DFT results

Formula  Space group  System  Functional  Formation energy from the elements [eV atom⁻¹]
Sc3O5  P21/c  -  r²SCAN  -3.51
TiBi2 intermetallic  I4/mcm, no. 140  -  r2SCAN+rVV10  -0.21
SrY3Pd4Bi5 intermetallic  P-4m2, no. 115  non-spin-polarized  r²SCAN  -0.86
CsTi3Bi3 intermetallic  Immm, no. 71  -  r²SCAN  -0.20
La2RuN3  Immm  -  r²SCAN  -1.11
HoFe2SiC  Cmcm, no. 63  -  r²SCAN  -0.46
TeSO  Pbca, no. 61  -  r2SCAN+rVV10  -0.46
YW4B (yttrium tungsten boride)  P21/m, no. 11  -  r²SCAN  -0.13
Mn2Co2Al3 intermetallic  I4/mmm, no. 139  -  r²SCAN  -0.37
Mg3Si4(BF4)6F16  P-3, no. 147  -  r²SCAN  -3.32
AgFe3S5 (silver iron sulfide)  P21, no. 4  -  r²SCAN  -0.45
Zn3HfPN5  Cmc21, no. 36  -  r2SCAN+rVV10  -0.83